MACE-MPA-0 (machine-learned potential) predicts that the point defect In_{Mg} (next to 1 S and 3 Se) in trigonal Cd4Mg2S5Se (P3m1, #156) (1 of 6 replaced) has a substitution energy of 1.81 eV. PBEsol gives the point defect Ge_{Al} in trigonal AlGaCu2O4 (P-3m1, #164) (-1.2% (0001) epitaxial strain, dopant fraction 1/4) a substitution energy of 5.38 eV. SevenNet-l3i5 (machine-learned potential) predicts that Sn substituting for Sb (next to 1 Ga and 3 In) in InGa3AlSb5 (Cm) (1 in 15) has a substitution energy of 0.29 eV. PBEsol gives the point defect Pb_{Ti} in rhombohedral TiZrN2 (R-3m, #166) (1 of 7 replaced) a substitution energy of 7.98 eV.